The initial uptake of bis(2,4-dimethylpentadienyl)ruthenium with no inhibitor on bare W(110) versus amorphous SiO2 with 4.1 OH per nm² (precursor at 10 Pa) was studied in transition-state theory on optB88-vdW//r2SCAN+rVV10 (no better than guessing on published processes) (remark: r2SCAN+rVV10 missed its lab check on sticking probabilities; first steps on ideal surfaces, not a film's selectivity; one patch of a glass that a learned potential made; the limits are for a further step that takes 1 s or no time; the slab has a lower form; this approach missed its lab check on selectivity; uptake on SiO2 is rough; uptake on W(110) may be too high), where its lower limit of log10 of the uptake rate on W(110) over that on SiO2 (150 °C) equals 0.0 and its upper limit of log10 of the uptake rate on W(110) over that on SiO2 (150 °C) equals 6.0.